Relaxed structures from a DFT study of these cases:
- tetrakis(tert-butoxo)hafnium adsorbed on 4H-SiC(0001), with one H on each top Si atom
- the reaction Si-H* + Hf(OtBu)4 → Si-Hf(OtBu)3* + tBuOH (Hf(OtBu)4 = tetrakis(tert-butoxo)hafnium) on 4H-SiC(0001), with one H on each top Si atom
- the reaction Si-H* + Hf(OtBu)4 → Si-OtBu* + HfH(OtBu)3 (Hf(OtBu)4 = tetrakis(tert-butoxo)hafnium) on 4H-SiC(0001), with one H on each top Si atom

They can include metastable forms and reference structures, such as a clean host or a free molecule. Learned potentials proposed many of the starting structures, and made any amorphous part.

A slab (C92H74HfO4Si76), relaxed in r2SCAN+rVV10 with the first 57 atoms held:
247
Lattice="13.4033 0 0 -6.7016 11.6076 0 0 0 32.5" pbc="T T F"
H 0 0 6
H 5.291 0.611 6
H 10.582 1.222 6
H 2.469 1.833 6
H 7.76 2.444 6
H -0.353 3.055 6
H 4.938 3.666 6
H 10.229 4.276 6
H 2.116 4.887 6
H 7.407 5.498 6
H -0.705 6.109 6
H 4.585 6.72 6
H -3.527 7.331 6
H 1.764 7.942 6
H 7.054 8.553 6
H -1.058 9.164 6
H 4.233 9.775 6
H -3.88 10.386 6
H 1.411 10.997 6
C 0 0 7.098
C 5.291 0.611 7.098
C 10.582 1.222 7.098
C 2.469 1.833 7.098
C 7.76 2.444 7.098
C -0.353 3.055 7.098
C 4.938 3.666 7.098
C 10.229 4.276 7.098
C 2.116 4.887 7.098
C 7.407 5.498 7.098
C -0.705 6.109 7.098
C 4.585 6.72 7.098
C -3.527 7.331 7.098
C 1.764 7.942 7.098
C 7.054 8.553 7.098
C -1.058 9.164 7.098
C 4.233 9.775 7.098
C -3.88 10.386 7.098
C 1.411 10.997 7.098
Si 3.527 0.407 7.729
Si 8.818 1.018 7.729
Si 0.705 1.629 7.729
Si 5.996 2.24 7.729
Si 11.287 2.851 7.729
Si 3.174 3.462 7.729
Si 8.465 4.073 7.729
Si 0.353 4.684 7.729
Si 5.644 5.295 7.729
Si -2.469 5.906 7.729
Si 2.822 6.517 7.729
Si 8.113 7.128 7.729
Si 0 7.738 7.729
Si 5.291 8.349 7.729
Si -2.822 8.96 7.729
Si 2.469 9.571 7.729
Si -5.644 10.182 7.729
Si -0.353 10.793 7.729
Si 4.938 11.404 7.729
C 3.527 0.407 9.617
C 8.818 1.018 9.617
C 0.705 1.629 9.617
C 5.996 2.24 9.617
C 11.287 2.851 9.617
C 3.174 3.462 9.617
C 8.465 4.073 9.617
C 0.353 4.684 9.617
C 5.644 5.295 9.617
C -2.469 5.905 9.617
C 2.822 6.517 9.617
C 8.113 7.127 9.617
C 0 7.738 9.617
C 5.291 8.349 9.617
C -2.822 8.96 9.617
C 2.469 9.571 9.617
C -5.644 10.182 9.617
C -0.353 10.793 9.617
C 4.938 11.404 9.617
Si 0 0 10.245
Si 5.291 0.611 10.245
Si 10.581 1.222 10.246
Si 2.469 1.833 10.245
Si 7.76 2.444 10.246
Si -0.353 3.055 10.245
Si 4.938 3.666 10.245
Si 10.229 4.276 10.246
Si 2.116 4.888 10.245
Si 7.407 5.498 10.246
Si -0.705 6.109 10.246
Si 4.585 6.72 10.245
Si -3.527 7.331 10.245
Si 1.763 7.942 10.246
Si 7.054 8.553 10.245
Si -1.058 9.164 10.245
Si 4.232 9.775 10.245
Si -3.88 10.386 10.245
Si 1.411 10.997 10.246
C 0 0 12.128
C 5.291 0.611 12.129
C 10.581 1.222 12.129
C 2.469 1.833 12.128
C 7.76 2.444 12.13
C -0.353 3.055 12.129
C 4.938 3.666 12.129
C 10.229 4.276 12.129
C 2.116 4.888 12.129
C 7.407 5.498 12.129
C -0.705 6.109 12.129
C 4.585 6.72 12.129
C -3.527 7.331 12.129
C 1.763 7.942 12.129
C 7.054 8.553 12.128
C -1.058 9.164 12.129
C 4.232 9.775 12.129
C -3.88 10.386 12.128
C 1.411 10.997 12.129
Si 1.763 0.204 12.762
Si 7.054 0.814 12.765
Si 12.345 1.426 12.764
Si 4.233 2.036 12.763
Si 9.523 2.647 12.765
Si 1.41 3.259 12.763
Si 6.701 3.869 12.764
Si -1.411 4.48 12.764
Si 3.88 5.091 12.764
Si 9.17 5.702 12.763
Si 1.058 6.313 12.764
Si 6.349 6.924 12.764
Si -1.763 7.535 12.763
Si 3.527 8.145 12.763
Si -4.586 8.757 12.762
Si 0.705 9.368 12.764
Si 5.996 9.978 12.762
Si -2.116 10.589 12.764
Si 3.174 11.201 12.763
C 1.764 0.204 14.654
C 7.054 0.814 14.657
C 12.345 1.425 14.657
C 4.233 2.036 14.654
C 9.523 2.647 14.659
C 1.41 3.259 14.654
C 6.701 3.869 14.656
C -1.411 4.48 14.657
C 3.88 5.091 14.656
C 9.17 5.701 14.655
C 1.058 6.313 14.658
C 6.349 6.924 14.656
C -1.763 7.535 14.654
C 3.527 8.145 14.654
C -4.586 8.757 14.653
C 0.705 9.368 14.657
C 5.996 9.978 14.653
C -2.117 10.589 14.656
C 3.174 11.201 14.654
Si 0 -0.001 15.27
Si 5.29 0.611 15.274
Si 10.582 1.221 15.274
Si 2.469 1.834 15.268
Si 7.759 2.444 15.274
Si -0.352 3.054 15.273
Si 4.938 3.665 15.272
Si 10.228 4.277 15.273
Si 2.116 4.887 15.272
Si 7.407 5.499 15.274
Si -0.707 6.11 15.272
Si 4.585 6.72 15.273
Si -3.527 7.331 15.269
Si 1.764 7.942 15.272
Si 7.055 8.554 15.269
Si -1.059 9.164 15.274
Si 4.232 9.775 15.269
Si -3.881 10.385 15.269
Si 1.412 10.997 15.272
H 5.289 0.611 16.764
H 10.584 1.219 16.765
H 2.471 1.84 16.755
H 7.755 2.445 16.765
H -0.351 3.055 16.764
H 4.936 3.664 16.763
H 10.229 4.28 16.764
H 2.117 4.885 16.763
H 7.405 5.498 16.764
H -0.71 6.112 16.764
H 4.585 6.717 16.763
H -3.525 7.331 16.755
H 1.767 7.944 16.763
H 7.059 8.56 16.761
H -1.06 9.164 16.764
H 4.23 9.775 16.755
H -3.887 10.382 16.76
H 1.414 10.996 16.764
H -6.698 11.601 16.76
H 3.208 0.333 18.64
H 0.869 1.344 18.656
H 8.186 7.365 18.73
H 5.451 8.504 18.694
H -3.249 8.962 18.808
H 5.277 11.022 18.806
H 9.254 5.962 18.913
H 3.702 8.315 18.911
H -2.125 7.601 18.973
H 3.517 10.919 19.004
H 3.907 1.889 19.123
H 1.531 2.917 19.138
C 4.655 8.417 19.436
C 3.467 0.961 19.495
C 1.159 1.959 19.51
C 8.687 6.722 19.457
C -2.759 8.299 19.525
C 4.471 10.923 19.537
H 4.83 7.515 20.024
H 4.214 0.435 20.093
H 0.271 2.141 20.119
H 7.924 6.224 20.059
H 11.2 0.184 20.198
H -2.125 8.906 20.176
C 2.222 1.238 20.334
C 4.654 9.642 20.347
C -3.805 7.556 20.353
O -5.014 11.605 20.744
H -2.5 5.922 20.931
O -4.602 8.51 21.02
H 2.577 9.469 20.961
O 5.906 9.704 20.996
H 2.995 3.018 21.307
C -3.132 6.677 21.403
C 3.57 9.518 21.414
C 2.58 2.044 21.578
Hf -5.686 10.002 21.554
H 9.516 6.172 22.008
H 3.729 8.615 22.006
H -2.514 7.288 22.062
H 3.605 10.379 22.084
H 3.318 1.505 22.175
H 1.69 2.203 22.191
O -5.636 10.174 23.467
H 8.09 7.783 24.535
H 5.787 8.809 24.552
C 7.644 9.873 24.842
H -3.895 8.785 24.874
H 5.589 10.532 24.904
C -4.942 8.618 25.132
C 6.168 9.64 25.149
H 0.906 0.352 25.392
H -4.178 11.24 25.381
C -5.224 11.062 25.634
H 8.402 8.345 26.187
H 6.019 9.406 26.205
H -5.297 10.882 26.708

A slab (C92H74HfO4Si76), relaxed in r2SCAN+rVV10 with the first 57 atoms held:
247
Lattice="13.4033 0 0 -6.7016 11.6076 0 0 0 32.5" pbc="T T F"
H 0 0 6
H 5.291 0.611 6
H 10.582 1.222 6
H 2.469 1.833 6
H 7.76 2.444 6
H -0.353 3.055 6
H 4.938 3.666 6
H 10.229 4.276 6
H 2.116 4.887 6
H 7.407 5.498 6
H -0.705 6.109 6
H 4.585 6.72 6
H -3.527 7.331 6
H 1.764 7.942 6
H 7.054 8.553 6
H -1.058 9.164 6
H 4.233 9.775 6
H -3.88 10.386 6
H 1.411 10.997 6
C 0 0 7.098
C 5.291 0.611 7.098
C 10.582 1.222 7.098
C 2.469 1.833 7.098
C 7.76 2.444 7.098
C -0.353 3.055 7.098
C 4.938 3.666 7.098
C 10.229 4.276 7.098
C 2.116 4.887 7.098
C 7.407 5.498 7.098
C -0.705 6.109 7.098
C 4.585 6.72 7.098
C -3.527 7.331 7.098
C 1.764 7.942 7.098
C 7.054 8.553 7.098
C -1.058 9.164 7.098
C 4.233 9.775 7.098
C -3.88 10.386 7.098
C 1.411 10.997 7.098
Si 3.527 0.407 7.729
Si 8.818 1.018 7.729
Si 0.705 1.629 7.729
Si 5.996 2.24 7.729
Si 11.287 2.851 7.729
Si 3.174 3.462 7.729
Si 8.465 4.073 7.729
Si 0.353 4.684 7.729
Si 5.644 5.295 7.729
Si -2.469 5.906 7.729
Si 2.822 6.517 7.729
Si 8.113 7.128 7.729
Si 0 7.738 7.729
Si 5.291 8.349 7.729
Si -2.822 8.96 7.729
Si 2.469 9.571 7.729
Si -5.644 10.182 7.729
Si -0.353 10.793 7.729
Si 4.938 11.404 7.729
C 3.527 0.407 9.617
C 8.818 1.018 9.617
C 0.705 1.629 9.617
C 5.996 2.24 9.617
C 11.287 2.851 9.617
C 3.174 3.462 9.617
C 8.465 4.073 9.617
C 0.353 4.684 9.617
C 5.643 5.295 9.617
C -2.469 5.906 9.617
C 2.822 6.516 9.617
C 8.112 7.127 9.617
C 0 7.738 9.617
C 5.29 8.349 9.617
C -2.822 8.96 9.616
C 2.469 9.571 9.617
C -5.644 10.182 9.617
C -0.353 10.793 9.617
C 4.938 11.404 9.617
Si 0 0 10.245
Si 5.291 0.611 10.245
Si 10.581 1.222 10.246
Si 2.469 1.833 10.246
Si 7.76 2.444 10.245
Si -0.353 3.054 10.246
Si 4.938 3.666 10.246
Si 10.229 4.276 10.245
Si 2.116 4.887 10.246
Si 7.407 5.498 10.245
Si -0.705 6.109 10.245
Si 4.585 6.72 10.246
Si -3.527 7.331 10.245
Si 1.764 7.942 10.245
Si 7.054 8.553 10.245
Si -1.058 9.164 10.245
Si 4.232 9.775 10.246
Si -3.88 10.386 10.245
Si 1.411 10.997 10.246
C 0 0 12.129
C 5.291 0.611 12.129
C 10.581 1.221 12.13
C 2.469 1.833 12.129
C 7.759 2.443 12.129
C -0.353 3.054 12.129
C 4.938 3.665 12.129
C 10.229 4.276 12.129
C 2.116 4.887 12.13
C 7.407 5.498 12.128
C -0.705 6.109 12.129
C 4.585 6.72 12.129
C -3.527 7.331 12.128
C 1.764 7.942 12.129
C 7.054 8.553 12.129
C -1.058 9.164 12.128
C 4.232 9.775 12.129
C -3.88 10.386 12.128
C 1.411 10.997 12.129
Si 1.763 0.204 12.763
Si 7.054 0.814 12.764
Si 12.345 1.425 12.764
Si 4.232 2.036 12.764
Si 9.523 2.647 12.763
Si 1.411 3.258 12.765
Si 6.701 3.869 12.764
Si -1.411 4.48 12.763
Si 3.88 5.091 12.764
Si 9.17 5.702 12.762
Si 1.058 6.313 12.764
Si 6.348 6.923 12.763
Si -1.764 7.534 12.762
Si 3.527 8.146 12.764
Si -4.585 8.756 12.762
Si 0.706 9.367 12.763
Si 5.996 9.979 12.762
Si -2.117 10.59 12.762
Si 3.174 11.2 12.765
C 1.763 0.203 14.655
C 7.054 0.814 14.656
C 12.345 1.425 14.657
C 4.233 2.036 14.657
C 9.523 2.647 14.654
C 1.411 3.257 14.658
C 6.701 3.869 14.656
C -1.41 4.48 14.654
C 3.879 5.09 14.657
C 9.17 5.702 14.654
C 1.058 6.313 14.656
C 6.348 6.923 14.654
C -1.764 7.534 14.654
C 3.527 8.146 14.656
C -4.585 8.756 14.653
C 0.705 9.367 14.653
C 5.996 9.979 14.653
C -2.117 10.59 14.654
C 3.174 11.2 14.66
Si 0 -0.001 15.273
Si 5.291 0.61 15.271
Si 10.581 1.223 15.273
Si 2.469 1.831 15.274
Si 7.76 2.444 15.273
Si -0.353 3.054 15.272
Si 4.938 3.665 15.274
Si 10.228 4.276 15.269
Si 2.116 4.887 15.274
Si 7.407 5.498 15.272
Si -0.706 6.109 15.272
Si 4.585 6.72 15.271
Si -3.528 7.331 15.27
Si 1.763 7.942 15.273
Si 7.054 8.553 15.268
Si -1.059 9.164 15.268
Si 4.234 9.774 15.272
Si -3.881 10.386 15.27
Si 1.409 10.995 15.272
H 5.293 0.609 16.762
H 10.582 1.228 16.765
H 2.471 1.825 16.765
H 7.76 2.444 16.764
H -0.355 3.054 16.763
H 4.94 3.667 16.765
H 10.228 4.274 16.755
H 2.114 4.888 16.765
H 7.406 5.497 16.762
H -0.704 6.109 16.762
H 4.583 6.72 16.762
H -3.528 7.333 16.763
H 1.761 7.943 16.764
H 7.053 8.556 16.755
H -1.057 9.165 16.755
H 4.242 9.771 16.764
H -3.881 10.388 16.76
H 1.401 10.99 16.764
H -6.701 11.605 16.764
H -2.297 5.609 18.757
H 7.709 7.135 18.753
H -2.704 9.279 18.763
H -1.551 4.004 18.869
H 8.789 4.597 18.869
H 5.945 7.273 18.864
H -0.662 7.8 18.899
H -5.432 9.647 18.873
H -1.7 10.737 18.85
H 9.48 2.968 18.987
H 0.403 9.214 19.006
H 6.215 9.857 18.991
C 6.866 7.196 19.446
C -2.228 9.988 19.445
C -1.938 4.845 19.451
C 9.166 3.842 19.563
C -0.201 8.512 19.587
C 7.129 9.691 19.567
H -1.121 5.272 20.036
H 6.837 6.271 20.028
H -3.012 10.486 20.02
H 8.351 3.549 20.228
H 7.279 10.54 20.237
H 0.457 7.962 20.263
C 10.33 4.407 20.372
C 7.041 8.397 20.371
C -1.276 9.249 20.381
H 11.174 2.475 20.892
H 4.94 8.6 20.884
H -0.053 10.975 20.856
O 9.865 5.543 21.074
O 8.256 8.238 21.079
O -2.021 8.288 21.106
C 10.825 3.383 21.389
C 5.902 8.469 21.383
C -0.64 10.214 21.374
Hf -3.574 7.349 21.739
H -1.755 3.8 21.971
H 5.866 7.551 21.973
H -1.414 10.712 21.961
H 10.018 3.119 22.075
H 6.059 9.308 22.063
H 0.017 9.673 22.058
O -3.591 7.327 23.659
H -2.669 9.568 24.709
H -5.151 9.139 24.767
C -3.609 7.65 25.032
H -1.534 8.245 25.015
H 7.642 7.52 25.14
C -2.5 8.664 25.299
C 8.428 8.243 25.365
H 9.256 5.637 25.592
H -2.403 5.938 25.556
C -3.37 6.368 25.823
H 8.363 8.511 26.422
H -2.465 8.94 26.355
H -3.381 6.562 26.897

A slab (C92H74HfO4Si76), relaxed in r2SCAN+rVV10 with the first 57 atoms held:
247
Lattice="13.4033 0 0 -6.7016 11.6076 0 0 0 32.5" pbc="T T F"
H 0 0 6
H 5.291 0.611 6
H 10.582 1.222 6
H 2.469 1.833 6
H 7.76 2.444 6
H -0.353 3.055 6
H 4.938 3.666 6
H 10.229 4.276 6
H 2.116 4.887 6
H 7.407 5.498 6
H -0.705 6.109 6
H 4.585 6.72 6
H -3.527 7.331 6
H 1.764 7.942 6
H 7.054 8.553 6
H -1.058 9.164 6
H 4.233 9.775 6
H -3.88 10.386 6
H 1.411 10.997 6
C 0 0 7.098
C 5.291 0.611 7.098
C 10.582 1.222 7.098
C 2.469 1.833 7.098
C 7.76 2.444 7.098
C -0.353 3.055 7.098
C 4.938 3.666 7.098
C 10.229 4.276 7.098
C 2.116 4.887 7.098
C 7.407 5.498 7.098
C -0.705 6.109 7.098
C 4.585 6.72 7.098
C -3.527 7.331 7.098
C 1.764 7.942 7.098
C 7.054 8.553 7.098
C -1.058 9.164 7.098
C 4.233 9.775 7.098
C -3.88 10.386 7.098
C 1.411 10.997 7.098
Si 3.527 0.407 7.729
Si 8.818 1.018 7.729
Si 0.705 1.629 7.729
Si 5.996 2.24 7.729
Si 11.287 2.851 7.729
Si 3.174 3.462 7.729
Si 8.465 4.073 7.729
Si 0.353 4.684 7.729
Si 5.644 5.295 7.729
Si -2.469 5.906 7.729
Si 2.822 6.517 7.729
Si 8.113 7.128 7.729
Si 0 7.738 7.729
Si 5.291 8.349 7.729
Si -2.822 8.96 7.729
Si 2.469 9.571 7.729
Si -5.644 10.182 7.729
Si -0.353 10.793 7.729
Si 4.938 11.404 7.729
C 3.527 0.407 9.617
C 8.818 1.018 9.617
C 0.705 1.629 9.617
C 5.996 2.24 9.617
C 11.287 2.851 9.617
C 3.174 3.462 9.617
C 8.465 4.073 9.617
C 0.353 4.684 9.617
C 5.644 5.295 9.617
C -2.469 5.906 9.617
C 2.822 6.517 9.617
C 8.113 7.128 9.617
C 0 7.738 9.617
C 5.291 8.349 9.617
C -2.822 8.96 9.617
C 2.469 9.571 9.617
C -5.644 10.182 9.617
C -0.353 10.793 9.617
C 4.938 11.404 9.617
Si 0 0 10.246
Si 5.291 0.611 10.245
Si 10.581 1.222 10.246
Si 2.469 1.833 10.245
Si 7.76 2.444 10.245
Si -0.353 3.055 10.245
Si 4.938 3.666 10.245
Si 10.229 4.276 10.246
Si 2.116 4.888 10.245
Si 7.407 5.498 10.246
Si -0.706 6.109 10.246
Si 4.585 6.72 10.245
Si -3.527 7.331 10.246
Si 1.763 7.942 10.246
Si 7.054 8.553 10.246
Si -1.058 9.164 10.246
Si 4.233 9.775 10.246
Si -3.88 10.386 10.246
Si 1.411 10.996 10.246
C 0 0 12.129
C 5.291 0.611 12.128
C 10.581 1.222 12.129
C 2.469 1.832 12.128
C 7.76 2.444 12.129
C -0.353 3.054 12.128
C 4.938 3.666 12.128
C 10.228 4.276 12.129
C 2.116 4.888 12.128
C 7.407 5.498 12.129
C -0.706 6.109 12.129
C 4.585 6.72 12.129
C -3.527 7.331 12.13
C 1.763 7.942 12.129
C 7.054 8.553 12.129
C -1.058 9.164 12.129
C 4.233 9.775 12.129
C -3.88 10.385 12.129
C 1.411 10.996 12.129
Si 1.763 0.203 12.764
Si 7.055 0.815 12.763
Si 12.345 1.425 12.763
Si 4.233 2.036 12.762
Si 9.523 2.647 12.764
Si 1.411 3.258 12.762
Si 6.702 3.869 12.764
Si -1.411 4.48 12.763
Si 3.88 5.091 12.762
Si 9.171 5.702 12.764
Si 1.058 6.313 12.764
Si 6.349 6.924 12.763
Si -1.764 7.535 12.764
Si 3.527 8.146 12.763
Si -4.585 8.756 12.764
Si 0.705 9.367 12.764
Si 5.996 9.978 12.764
Si -2.117 10.589 12.763
Si 3.174 11.2 12.765
C 1.764 0.204 14.656
C 7.055 0.815 14.654
C 12.345 1.424 14.654
C 4.233 2.036 14.653
C 9.523 2.647 14.657
C 1.411 3.258 14.653
C 6.701 3.869 14.656
C -1.411 4.481 14.654
C 3.88 5.091 14.653
C 9.171 5.702 14.657
C 1.058 6.313 14.656
C 6.35 6.924 14.655
C -1.764 7.535 14.657
C 3.527 8.146 14.654
C -4.586 8.756 14.657
C 0.705 9.367 14.657
C 5.996 9.978 14.657
C -2.117 10.589 14.654
C 3.174 11.2 14.658
Si 0 0.001 15.274
Si 5.291 0.611 15.268
Si 10.582 1.222 15.273
Si 2.47 1.834 15.269
Si 7.759 2.443 15.274
Si -0.353 3.054 15.268
Si 4.937 3.665 15.269
Si 10.23 4.276 15.273
Si 2.117 4.886 15.269
Si 7.407 5.498 15.274
Si -0.705 6.109 15.274
Si 4.585 6.72 15.269
Si -3.527 7.331 15.274
Si 1.764 7.941 15.274
Si 7.054 8.552 15.273
Si -1.059 9.164 15.273
Si 4.233 9.774 15.273
Si -3.88 10.386 15.273
Si 1.41 10.997 15.273
H 0.001 0.002 16.765
H 5.294 0.61 16.755
H 10.585 1.224 16.764
H 2.473 1.84 16.76
H 7.757 2.443 16.765
H -0.356 3.053 16.755
H 4.93 3.665 16.76
H 10.232 4.276 16.764
H 2.119 4.88 16.76
H 7.407 5.498 16.764
H -0.705 6.109 16.764
H 4.586 6.723 16.756
H -3.527 7.331 16.765
H 1.765 7.94 16.765
H 7.052 8.55 16.764
H -1.059 9.167 16.764
H 4.232 9.77 16.764
H -3.881 10.385 16.764
H 1.407 10.999 16.764
H 3.529 0.624 18.685
H 0.952 2.013 18.741
H 0.559 4.515 18.695
H 5.44 5.169 18.715
H 5.46 2.258 18.77
H 3.065 6.023 18.764
H -2.07 10.864 18.922
H 6.622 0.942 19.019
H -0.771 1.704 19.016
H -1.178 4.278 18.957
H 6.07 6.803 18.99
H 3.613 7.684 19.055
C 4.029 0.009 19.436
C 5.945 1.635 19.525
C 0.181 1.915 19.508
C -0.214 4.397 19.457
C 5.709 5.897 19.483
C 3.343 6.741 19.538
H -3.436 11.108 20.028
H 0.44 1.067 20.147
H -0.243 5.306 20.061
H 6.52 5.479 20.083
H 6.533 2.283 20.178
H 2.473 6.912 20.176
C 4.894 0.885 20.338
C 0.102 3.193 20.339
C 4.502 6.194 20.368
O 1.362 3.409 20.937
O 4.052 1.834 20.958
H 11.471 2.89 21.031
O 4.089 4.983 20.963
H -0.481 10.906 20.996
H 5.21 8.124 21.064
C 5.554 0.047 21.429
C -0.936 3.051 21.448
C 4.876 7.171 21.479
Hf 3.166 3.416 21.584
H -1.909 11.142 22.02
H 6.134 0.688 22.095
H -0.686 2.204 22.09
H -0.955 3.954 22.06
H 5.68 6.754 22.088
H 4.015 7.353 22.124
O 3.153 3.407 23.509
H 1.331 1.591 24.156
H 3.763 0.97 24.295
H 0.796 3.205 24.65
C 2.927 2.893 24.806
C 1.487 2.393 24.882
C 3.909 1.75 25.046
H 4.935 2.114 24.968
H 2.468 4.844 25.61
H 4.178 4.398 25.716
C 3.158 4.021 25.807
H 1.254 2.008 25.877
H 3.769 1.311 26.036
H 3.004 3.674 26.831

A slab (C92H74HfO4Si76), relaxed in r2SCAN+rVV10 with the first 57 atoms held:
247
Lattice="13.4033 0 0 -6.7016 11.6076 0 0 0 32.5" pbc="T T F"
H 0 0 6
H 5.291 0.611 6
H 10.582 1.222 6
H 2.469 1.833 6
H 7.76 2.444 6
H -0.353 3.055 6
H 4.938 3.666 6
H 10.229 4.276 6
H 2.116 4.887 6
H 7.407 5.498 6
H -0.705 6.109 6
H 4.585 6.72 6
H -3.527 7.331 6
H 1.764 7.942 6
H 7.054 8.553 6
H -1.058 9.164 6
H 4.233 9.775 6
H -3.88 10.386 6
H 1.411 10.997 6
C 0 0 7.098
C 5.291 0.611 7.098
C 10.582 1.222 7.098
C 2.469 1.833 7.098
C 7.76 2.444 7.098
C -0.353 3.055 7.098
C 4.938 3.666 7.098
C 10.229 4.276 7.098
C 2.116 4.887 7.098
C 7.407 5.498 7.098
C -0.705 6.109 7.098
C 4.585 6.72 7.098
C -3.527 7.331 7.098
C 1.764 7.942 7.098
C 7.054 8.553 7.098
C -1.058 9.164 7.098
C 4.233 9.775 7.098
C -3.88 10.386 7.098
C 1.411 10.997 7.098
Si 3.527 0.407 7.729
Si 8.818 1.018 7.729
Si 0.705 1.629 7.729
Si 5.996 2.24 7.729
Si 11.287 2.851 7.729
Si 3.174 3.462 7.729
Si 8.465 4.073 7.729
Si 0.353 4.684 7.729
Si 5.644 5.295 7.729
Si -2.469 5.906 7.729
Si 2.822 6.517 7.729
Si 8.113 7.128 7.729
Si 0 7.738 7.729
Si 5.291 8.349 7.729
Si -2.822 8.96 7.729
Si 2.469 9.571 7.729
Si -5.644 10.182 7.729
Si -0.353 10.793 7.729
Si 4.938 11.404 7.729
C 3.527 0.407 9.617
C 8.818 1.018 9.617
C 0.705 1.629 9.617
C 5.996 2.24 9.617
C 11.287 2.851 9.617
C 3.174 3.462 9.617
C 8.465 4.073 9.617
C 0.353 4.684 9.617
C 5.644 5.295 9.617
C -2.469 5.906 9.617
C 2.822 6.517 9.617
C 8.113 7.128 9.617
C 0 7.738 9.617
C 5.291 8.349 9.617
C -2.822 8.96 9.617
C 2.469 9.571 9.617
C -5.644 10.182 9.617
C -0.353 10.793 9.617
C 4.938 11.404 9.617
Si 0 0 10.246
Si 5.291 0.611 10.245
Si 10.581 1.222 10.246
Si 2.469 1.833 10.245
Si 7.76 2.444 10.245
Si -0.353 3.055 10.246
Si 4.938 3.666 10.245
Si 10.229 4.277 10.246
Si 2.116 4.887 10.246
Si 7.407 5.499 10.246
Si -0.705 6.109 10.246
Si 4.586 6.72 10.245
Si -3.527 7.331 10.246
Si 1.763 7.942 10.245
Si 7.054 8.553 10.246
Si -1.058 9.164 10.245
Si 4.233 9.775 10.245
Si -3.88 10.386 10.245
Si 1.411 10.997 10.245
C 0 0.001 12.129
C 5.291 0.611 12.128
C 10.581 1.222 12.13
C 2.469 1.833 12.129
C 7.76 2.444 12.129
C -0.353 3.055 12.129
C 4.938 3.665 12.128
C 10.229 4.277 12.13
C 2.116 4.887 12.129
C 7.407 5.499 12.129
C -0.706 6.109 12.13
C 4.586 6.72 12.128
C -3.527 7.331 12.129
C 1.763 7.942 12.128
C 7.054 8.553 12.129
C -1.059 9.164 12.128
C 4.232 9.775 12.128
C -3.88 10.386 12.128
C 1.411 10.997 12.129
Si 1.764 0.204 12.764
Si 7.054 0.815 12.763
Si 12.345 1.426 12.764
Si 4.232 2.036 12.763
Si 9.523 2.647 12.764
Si 1.411 3.258 12.764
Si 6.702 3.869 12.763
Si -1.411 4.48 12.764
Si 3.88 5.091 12.762
Si 9.171 5.702 12.764
Si 1.058 6.313 12.764
Si 6.349 6.924 12.764
Si -1.764 7.535 12.764
Si 3.527 8.146 12.76
Si -4.585 8.757 12.763
Si 0.705 9.367 12.762
Si 5.996 9.979 12.763
Si -2.117 10.59 12.763
Si 3.174 11.2 12.764
C 3.527 8.146 14.65
C 1.764 0.204 14.655
C 7.054 0.815 14.655
C 12.345 1.426 14.657
C 4.232 2.036 14.655
C 9.523 2.647 14.657
C 1.411 3.258 14.656
C 6.702 3.869 14.656
C -1.411 4.48 14.657
C 3.881 5.091 14.654
C 9.171 5.702 14.657
C 1.059 6.313 14.658
C 6.349 6.925 14.657
C -1.764 7.535 14.656
C -4.585 8.757 14.655
C 0.705 9.367 14.653
C 5.996 9.98 14.654
C -2.116 10.59 14.655
C 3.173 11.2 14.658
Si 0.001 0 15.273
Si 5.29 0.612 15.272
Si 10.582 1.221 15.274
Si 2.469 1.833 15.272
Si 7.759 2.444 15.272
Si -0.352 3.055 15.273
Si 4.938 3.665 15.272
Si 10.229 4.276 15.272
Si 2.118 4.886 15.272
Si 7.406 5.498 15.272
Si -0.706 6.11 15.272
Si 4.584 6.721 15.268
Si -3.528 7.332 15.272
Si 1.765 7.944 15.268
Si 7.055 8.556 15.272
Si -1.058 9.165 15.272
Si 4.232 9.773 15.269
Si -3.88 10.386 15.272
Si 1.408 10.996 15.271
H 0.005 0.001 16.762
H 5.292 0.613 16.763
H 10.583 1.222 16.764
H 2.472 1.834 16.763
H 7.759 2.444 16.763
H -0.352 3.055 16.765
H 4.936 3.663 16.761
H 10.23 4.275 16.764
H 2.125 4.88 16.762
H 7.407 5.495 16.762
H -0.709 6.112 16.763
H 4.575 6.727 16.758
H -3.531 7.332 16.764
H 1.774 7.95 16.758
H 7.059 8.564 16.761
H -1.058 9.167 16.762
H 4.231 9.76 16.76
H -3.879 10.385 16.763
H 1.397 10.994 16.76
H 1.958 6.467 18.745
H 5.808 7.652 18.744
H 2.808 10.601 18.704
H 5.322 10.711 18.747
H 4.648 5.415 18.827
H 0.486 5.499 18.938
H 7.398 6.891 18.933
H 0.65 8.621 18.862
H 6.201 4.581 19.01
H -0.865 7.718 19.041
H 9.359 0.71 19.114
H 11.95 0.836 19.117
C 1.283 6.018 19.477
C 6.54 7.297 19.474
C 2.759 11.313 19.53
C 5.387 5.068 19.552
C -0.026 8.158 19.584
C 5.264 11.443 19.555
H 1.847 5.286 20.059
H 6.872 8.152 20.067
H 1.87 11.088 20.124
H 4.911 4.332 20.203
H -0.409 8.937 20.246
H 6.158 11.345 20.173
C 5.905 6.243 20.376
C 0.718 7.1 20.394
C 4.013 11.193 20.392
O 4.08 9.874 20.894
H 7.767 5.299 20.964
H -1.053 5.996 20.988
O 4.802 6.83 21.038
O 1.796 7.732 21.052
H 10.61 1.584 21.236
C 6.897 5.766 21.431
C -0.196 6.489 21.451
C 10.653 0.546 21.575
Hf 3.571 8.178 21.64
H 0.352 5.752 22.04
H 7.237 6.609 22.036
H 6.423 5.037 22.09
H -0.562 7.266 22.124
H 9.768 0.34 22.18
H 11.536 0.421 22.203
O 3.595 8.27 23.556
H 2.583 6.169 24.801
H 5.081 6.501 24.806
H 1.504 7.561 24.98
C 3.603 8.067 24.951
H 5.759 8.117 25.059
C 2.452 7.129 25.305
C 4.943 7.446 25.335
H 2.467 9.863 25.33
H 4.222 10.1 25.328
C 3.42 9.422 25.627
H 2.405 6.952 26.381
H 4.997 7.256 26.408
H 3.434 9.323 26.714
